First-principles data

Crystal	Symmetry	System	Method	Result
Au3 Cu2 Ge1	P4/mmm, tetragonal	(110) slab, d$_{slab}$ = 8.8 Å	HSE12+SOC	calculated electronic band gap 0.00 eV
Al2 As7 Ga1 In4	Cm, monoclinic	neutral As monovacancy (site 2 of 7), calculated in a cell of 42 atoms	DFT-r2SCAN	average outward displacement of the defect's nearest neighbors -0.193 angstrom; displacement d$_{max}$ of the most displaced host atom 0.519 angstrom